V3Pd2Pt [P4/mmm] | AM05 | volume: 13.6 Å³/atom